First-principles data

[r2SCAN] monoclinic Ag2MgGeO4 (Pc, No. 7), neutral V_{O}, O-rich: ΔEf = 3.14 eV
[r2SCAN] rhombohedral NiGeF6 (R-3, No. 148), neutral V_{Ge}, Ge-rich: ΔEf = 13.66 eV
[r2SCAN] orthorhombic CoIr2 (Immm, No. 71), neutral V_{Ir}, Ir-rich: ΔEf = 1.85 eV
[HSE06] monoclinic Ag2HgSiSeS3 (Cm, No. 8), neutral V_{Se}, Se-rich: ΔEf = 1.87 eV
[r²SCAN+rVV10] monoclinic Ag2Al2Te3S (C2, No. 5), neutral V_{Ag}, Ag-rich: ΔEf = 0.65 eV
[r2SCAN] cubic HfTi3N4 (Pm-3m, No. 221), neutral V_{N}, N-rich: ΔEf = 2.80 eV
[r²SCAN+rVV10] Cs2Au3Bi5 (Ibam), neutral Bi vacancy, Bi-rich: ΔEf = 0.45 eV
[r²SCAN+rVV10] orthorhombic BaCu2Te2 (Pnma, No. 62), neutral V_{Te}, Te-rich: ΔEf = 2.53 eV
[r²SCAN+rVV10] 1T-zirconium(IV) selenide, neutral V_{Zr}, Zr-rich: ΔEf = 6.91 eV
[r2SCAN] CaAl2O4 (P21/m), neutral O vacancy, O-rich: ΔEf = 7.26 eV
[r2SCAN] rhombohedral HgCd2O3 (R-3m, No. 166), neutral V_{Cd}, Cd-rich: ΔEf = 5.30 eV
[r²SCAN+rVV10] spinel Lu2CdSe4, neutral V_{Se}, Se-rich: ΔEf = 3.65 eV
[r2SCAN] orthorhombic Mn2Ni5Ge (Pbam, No. 55), neutral V_{Mn}, Mn-rich: ΔEf = 2.05 eV
[r2SCAN] rhombohedral MnSc3O6 (R-3, No. 148), neutral V_{O}, O-rich: ΔEf = 4.73 eV
[r²SCAN+rVV10] tetragonal TlInTe2 (I4/mcm), neutral In vacancy, In-rich: ΔEf = 2.76 eV
[r2SCAN] tetragonal HoPt2Si2 (P4/nmm, No. 129), neutral V_{Ho}, Ho-rich: ΔEf = 4.35 eV
[r2SCAN] cubic Hf4NiRh (F-43m, No. 216), neutral V_{Hf}, Hf-rich: ΔEf = 2.11 eV
[r2SCAN] TaMnIr2 (P4/mmm), neutral Mn vacancy, Mn-rich: ΔEf = 1.96 eV
[r2SCAN] tetragonal Y2CoAl4Ge2 (I4/mmm, No. 139), neutral V_{Co}, Co-rich: ΔEf = 3.11 eV
[r2SCAN] tetragonal LaNiGeN (P4/nmm, No. 129), neutral V_{N}, N-rich: ΔEf = 2.01 eV
[r²SCAN+rVV10] tetragonal CuIn2Ga2Sb2PTe2 (I-4m2, No. 119), neutral V_{Cu}, Cu-rich: ΔEf = 0.14 eV
[r²SCAN+rVV10] trigonal In2SeS (P3m1, No. 156), neutral V_{Se}, Se-rich: ΔEf = 2.36 eV
[r²SCAN+rVV10] Tl2Hg3Te4 (C2/c), neutral Hg vacancy, Hg-rich: ΔEf = 1.12 eV
[r2SCAN] monoclinic Ca2Au9Zn3 (C2/c, No. 15), neutral V_{Zn}, Zn-rich: ΔEf = 1.14 eV